DFT results

compound & space group & method & effective valence band density of states (300 K) [cm⁻³] & VB1–VB2 splitting in the spin channel of the VBM [eV] & energy separation between the spin-up and spin-down valence-band maxima [eV] \\
\hline
ScNiCsBr$_{6}$ & P312, #149 & r2SCAN+U+rVV10 & 2.8e+20 & 0.00 & 0.15 \\
K4(O2)6Cl & Im-3 & r2SCAN meta-GGA & 2.6e+20 & 0.00 & 0.01 \\
CrP$_{4}$O$_{12}$ & C2/c, #15 & r2SCAN+U & 1.5e+20 & 0.02 & 0.26 \\
Fe$_{3}$CrV$_{2}$P$_{6}$O$_{24}$ & P1, #1 & r2SCAN+U & 5.3e+20 & 0.01 & 0.33 \\
SrNiS$_{2}$O$_{8}$ & R$\bar{3}$, #148 & r2SCAN+U & 4.8e+20 & 0.07 & 0.27 \\
NiCs$_{2}$Br$_{5}$ & I4mm, #107 & r2SCAN+U+rVV10 & 1.8e+20 & 0.00 & 0.03 \\
Eu(CH$_{3}$ON)$_{2}$(HCO$_{2}$)$_{3}$ & C2, #5 & r2SCAN meta-GGA & 5.6e+20 & 0.01 & 0.20 \\
VAlGaF$_{6}$ & P312, #149 & r2SCAN+U & 1.5e+21 & 0.00 & 2.46 \\
IrSrF$_{6}$ & C2/m, #12 & r2SCAN meta-GGA & 6.3e+20 & 0.01 & 0.25 \\
U$_{3}$CrRb$_{2}$O$_{12}$ & R$\bar{3}$m, #166 & r2SCAN+U & 1.3e+20 & 0.00 & 0.25 \\
Mg2CrV3S8 & R-3m & r2SCAN meta-GGA & 3e+20 & 0.10 & 0.78 \\
PuY$_{2}$Sr$_{3}$N$_{6}$ & C2/m, #12 & r2SCAN meta-GGA & 2.9e+19 & 0.71 & 0.95 \\
SrGe$_{2}$VO$_{7}$ & C2, #5 & r2SCAN+U & 1.9e+21 & 0.90 & 0.98 \\
GdAgW2O8 & C2/m & r2SCAN meta-GGA & 3.9e+20 & 0.05 & 0.00 \\
Be2MnF6 & C2/c & r2SCAN+U & 5.3e+20 & 0.00 & 2.77 \\
PuSrLi$_{2}$Cl$_{8}$ & P2/m, #10 & r2SCAN+rVV10 & 2e+20 & 0.18 & 0.30 \\